| Formula | Symmetry | System | Method | Remark | Result |
|---|---|---|---|---|---|
| splitting of surface-bound SiCl3OC(CH3)(CHC(CH3)(O)) into surface-bound acac and SiCl3 fragments on the CoSi2(111) slab terminated by silicon | - | acac: acetylacetonate | RPBE//rev-vdW-DF2 | a lower, chelated state may have been missed; DFT didn't follow the whole path; the reactant is unbound in this method, so this means little | barrier height from the adsorbed reactant to the transition state 1.61 eV |
| interstitial H near the interface of SiO2 on Si(001) under 1.5% biaxial tension | - | 0.4 Å into the amorphous SiO2 from interface 1, bonded to 1 Si at charge +1, bonded to 1 H at charge -1, Fermi level at the VBM of Si, against H2 molecules | r2SCAN meta-GGA | one site in one model; the defect moves or rebonds away from this site; not converged with the cell's size; its depth differs with its charge; not checked against measurements | formation energy of the defect with charge q = -1 1.58 eV |
| exchange reaction SiCl(CH3)3(g) + Zn(C2H5)2(g) → SiCl(CH2CH3)(CH3)2(g) + Zn(C2H5)(CH3)(g) | - | - | PBE0-D3(BJ)//ωB97X-D3(BJ) | not checked against measurements | heat of reaction ΔH at 298 K -10.2 kJ/mol |
| [Sn(C2H4O7P2)(H2O)2]²⁻ dianion in the aqueous phase | - | distorted seesaw, singlet, ligand bound by 2 phosphoryl O, protonated at alcohol O; ligand, in any protonation state: 1-hydroxyethane-1,1-diphosphonate | B3LYP-D4/C-PCM with no outer waters | - | O-H bond distance (most positive H) 0.970 Å; vibrational zero-point energy 352.1 kJ/mol; co-ordination number of the tin centre 4 |
| aqueous cleavage of the Si-H bond of Si(SiH3)(PH2)(OH)-H (a cluster model of silicon with phosphorus) by water | - | 3 further explicit waters, in pure water, associative path | PBE0-D3(BJ)/SMD//B3LYP-D4 | this method missed its lab check | complexation free energy at 25 °C (reactant complex minus separated reactants) 6.8 kJ/mol; ΔG of the adduct intermediate with respect to the separate reactants at 25 °C 76.1 kJ/mol; Gibbs energy change from the separated reactants to transition state 2 (Si–H bond scission accompanied by hydrogen transfer) at 25 °C 86.3 kJ/mol; free energy of the product complex with respect to the isolated reactants at 25 °C -60.1 kJ/mol |
| o-HfO2 (Pca2₁, polar) | - | (111) film at +3% biaxial strain, uniform polarization reversal with oxygen crossing the cation planes, through Pbcm | r²SCAN+rVV10 | not checked against measurements | energy barrier for polarization reversal 193.7 meV per formula unit; spontaneous polarization Ps (half the switched charge along c) 74.7 μC/cm2; Ps along the film normal 42.1 μC/cm2 |
| (100) surface of Si0.5Ge0.5 in the 2×1 reconstruction with one Cl at each end of every dimer | - | etch step (*GeCl)(*Si)2SiCl + HCl(g) → (*Si)2SiCl2 + *GeHCl (HCl breaking the Si-Ge dimer bond), at the Si that starts bonded to Cl at 2.05, Si at 2.34, Si at 2.36 and Ge at 2.47 Å, whose 2.47 Å bond breaks, 1.22 nm² cell | HSE06-D3(BJ)//r²SCAN+rVV10 | not checked against measurements; one random arrangement of the alloy | adsorption energy E_ads before reaction (negative = exothermic) -0.18 eV; reaction energy ΔEr (product relative to isolated reactants) -0.10 eV |
| B_Ni defect 0.3 Å beneath the Ni/Si-terminated (111) surface of NiSi | - | axes b < a < c | r²SCAN+rVV10 on rescaled rev-vdW-DF2 geometries | the same calculation in rev-vdW-DF2 missed its lab check on pure metals | substitution energy of B for Ni (B referenced to gas-phase BH3 minus 3/2 H2, Ni to ferromagnetic bulk Ni) 1.10 eV; energy of the impurity at this site relative to the same kind of site 4.0 Å deep (negative means more stable here) -0.54 eV |
| non-crystalline In–Ga–Zn oxide with [In]:[Ga]:[Zn] = 1:4:1 | - | Zn atom (bonded to 5 O; 3.78 Å from the defect) at an O vacancy (charge +2; the missing O was bonded to 2 In and 1 Ga; nearest metals Ga at 2.2 Å, In at 2.5 Å, In at 2.6 Å, Ga at 3.1 Å and In at 3.4 Å) | HSE06 on r²SCAN geometries | such values missed their lab check; a learned potential made the glass | QCC C_Q for Zn-67 14.5 MHz |
| pristine Ir(111) | - | C atom (in CH3Zn; bonded to 3 H and Zn) of reacted ZnMe2 (split into CH3Zn (on Ir) and CH3 (on Ir)), coverage 0.98 per nm² | PBEsol ΔSCF on r²SCAN+rVV10 geometries | not checked against measurements; other products may be lower; a charge-transfer final state, so the main line may lie higher | core-level C 1s binding-energy shift (relative to C bonded to 3 H and Zn in gaseous ZnMe2, after adding the adsorbate-free surface's work function) -1.30 eV |
| a free-standing (100) film of 6 cation layers cut from polar orthorhombic (Pca21) Hf0.5Zr0.5O2 | - | polar axis c, Hf and Zr in alternate planes, with 1 × (O replaced by 2 F) on each face per 26 Å² cell | LDA on r²SCAN+rVV10 geometries | not checked against measurements | specific surface energy (mean of both faces, relative to the crystal and free HF and H2O at 0 K) 0.04 J/m2; relative energy ΔE with the bulk m-phase (P21/c) and isolated HF and H2O at 0 K as reference states 54.7 meV per cation; bulk energy of the parent phase with respect to monoclinic P21/c bulk 43.3 meV per cation; ΔE per O → 2 F exchange vs. the bare slab (HF in, H2O out, negative if favorable) -2.832 eV; vacuum level of the positively polarized surface relative to the negatively polarized surface -0.17 eV |
| polar orthorhombic (Pca2_1) ZrO2, Al on 12.5% of cation sites, Ti on 6.25% of cation sites, compensating O vacancies on 3.12% of O sites | - | stress-free, one quasi-random Zr26Al4Ti2O62 cell, single domain, axis 1 the long one and 3 along the polarization as counted from fluorite | DFT-LDA | not checked against measurements | e33 piezoelectric coefficient -2.08 C/m²; e31 piezoelectric coefficient -1.19 C/m²; e32 piezoelectric coefficient -1.36 C/m²; e15 piezoelectric coefficient -0.17 C/m²; e24 piezoelectric coefficient 0.51 C/m² |
| H–O bond cleavage in adsorbed OH, leaving H* and O*, on Al3Ta(110) with Al termination | - | - | RPBE//rev-vdW-DF2 | not checked against measurements | ΔE_rxn (species adsorbed separately) 0.16 eV |
| the gas-phase dissociation HfH2F2 → HfH2F + F | - | - | PBE0-D3(BJ)//ωB97X-D3(BJ) | not checked against measurements; a structure keeps a stray imaginary mode | D_0 7.10 eV |
| gas-phase dissociative electron attachment e⁻ + SbCl2(SMe) → SbCl2⁻ + SMe | - | - | ωB97M-V//ωB97X-D3(BJ) | not checked against measurements; a ground state's spin is unsure | 0 K thermochemical threshold energy 0.61 eV |
| rutile SnO2 | P42/mnm | Cu on Sn's site | r2SCAN meta-GGA | the spin is unsure | number of singly occupied orbitals in the +1 charge state 0.0; number of singly occupied orbitals in the 0 charge state 1; number of singly occupied orbitals in the -1 charge state 2; m_loc(Cu), q = 0, PAW-sphere projection 0.49 μB; m_loc(Cu), q = -1, PAW-sphere projection 1.00 μB |